Computed values

LAK on r2SCAN+rVV10 geometries run on S-site-doped 2H-WS₂ (P63/mmc) with an atomic ratio Cl/(S + Cl) of 1% (3.7×10²⁰ cm⁻³), bulk layered crystal, periodic array of neutral dopants, at the undoped r2SCAN+rVV10 lattice, site symmetry m, no spin-orbit coupling (remark: not checked against measurements; another form is close in energy, and other methods may prefer it) finished: calculated ⟨E⟩ − Ev of the majority-spin impurity band in the bandgap = 0.62 eV, calculated offset from the valence band maximum to the bottom of the majority-spin in-gap dopant band = 0.59 eV, calculated E_top − E_VBM of the majority-spin in-gap impurity band = 0.64 eV, fractional occupation of the majority-spin impurity band in the band gap = 100 %, Cl character of the majority-spin in-gap impurity band = 11 %, degree of localisation of the majority-spin in-gap impurity band on the atoms neighbouring Cl = 60 %
DFT (r2SCAN) run on 4H-SiC (P63mc) with Zn on 6.25% of the Si sites (3.0×10²¹ cm⁻³), periodic array of neutral dopants, site beside 4 C (hexagonal), at the undoped r2SCAN lattice, site symmetry 3m, no spin-orbit coupling (remark: not checked against measurements; another form is close in energy, and other methods may prefer it; its carriers are neither clearly free nor bound; the valence band edge is ill-defined) finished: calculated ⟨E⟩ − Ev of the majority-spin impurity band in the bandgap = 0.24 eV, calculated offset from the valence band maximum to the bottom of the majority-spin in-gap dopant band = -0.24 eV, calculated E_top − E_VBM of the majority-spin in-gap impurity band = 0.59 eV, fractional occupation of the majority-spin impurity band in the band gap = 39 %, Zn character of the majority-spin in-gap impurity band = 18 %, degree of localisation of the majority-spin in-gap impurity band on the atoms neighbouring Zn = 54 %
HSE06 on r2SCAN+rVV10 geometries run on HfS₂(P-3m1):Ta_Hf 11.1%, 1.7×10²¹ cm⁻³, bulk layered crystal, periodic array of neutral dopants, at the undoped r2SCAN+rVV10 lattice, no spin-orbit coupling (remark: not checked against measurements; its carriers are neither clearly free nor bound) finished: calculated ⟨E⟩ − Ev of the majority-spin impurity band in the bandgap = 1.46 eV, calculated offset from the valence band maximum to the bottom of the majority-spin in-gap dopant band = 1.40 eV, calculated E_top − E_VBM of the majority-spin in-gap impurity band = 1.61 eV, fractional occupation of the majority-spin impurity band in the band gap = 78 %, Ta character of the majority-spin in-gap impurity band = 43 %, degree of localisation of the majority-spin in-gap impurity band on the atoms neighbouring Ta = 15 %
r2SCAN on r2SCAN+rVV10 geometries run on 2H-MoS2 (P63/mmc) with I on 1% of the S sites (3.7×10²⁰ cm⁻³), bulk layered crystal, periodic array of neutral dopants, at the undoped r2SCAN+rVV10 lattice, no spin-orbit coupling (remark: not checked against measurements; its carriers are neither clearly free nor bound) finished: calculated ⟨E⟩ − Ev of the majority-spin impurity band in the bandgap = 0.94 eV, calculated offset from the valence band maximum to the bottom of the majority-spin in-gap dopant band = 0.87 eV, calculated E_top − E_VBM of the majority-spin in-gap impurity band = 1.00 eV, fractional occupation of the majority-spin impurity band in the band gap = 47 %, I character of the majority-spin in-gap impurity band = 9 %, degree of localisation of the majority-spin in-gap impurity band on the atoms neighbouring I = 49 %
TASK on r2SCAN geometries run on α-phase Ga₂O₃ (R-3c) where W occupies 1.56% of the Ga sites, dopant density 6.5 × 10²⁰ cm⁻³, periodic array of neutral dopants, at the undoped r2SCAN lattice, no spin-orbit coupling (remark: not checked against measurements) finished: calculated ⟨E⟩ − Ev of the majority-spin impurity band in the bandgap = 3.80 eV, calculated offset from the valence band maximum to the bottom of the majority-spin in-gap dopant band = 3.77 eV, calculated E_top − E_VBM of the majority-spin in-gap impurity band = 3.87 eV, fractional occupation of the majority-spin impurity band in the band gap = 100 %, W character of the majority-spin in-gap impurity band = 79 %, degree of localisation of the majority-spin in-gap impurity band on the atoms neighbouring W = 13 %
DFT (r2SCAN) run on ZnSe (F-43m) with Sb replacing 3.12% of the Se atoms (6.9×10²⁰ cm⁻³), periodic array of neutral dopants, at the undoped r2SCAN lattice, site symmetry -43m, no spin-orbit coupling (remark: not checked against measurements; another form is close in energy, and other methods may prefer it; its carriers are neither clearly free nor bound; the valence band edge is ill-defined) finished: calculated ⟨E⟩ − Ev of the majority-spin impurity band in the bandgap = 0.18 eV, calculated offset from the valence band maximum to the bottom of the majority-spin in-gap dopant band = 0.06 eV, calculated E_top − E_VBM of the majority-spin in-gap impurity band = 0.30 eV, fractional occupation of the majority-spin impurity band in the band gap = 99 %, Sb character of the majority-spin in-gap impurity band = 31 %, degree of localisation of the majority-spin in-gap impurity band on the atoms neighbouring Sb = 14 %